First-principles data

[WC] Cd3PCl3 (Pm): hole mass (harmonic mean over directions) = 0.345 m_e
[MACE-MPA-0 (machine-learned potential)] LiAl2TaO6 (Pnnm): lowest optical phonon at the zone centre (negative if imaginary) = -274.6 cm⁻¹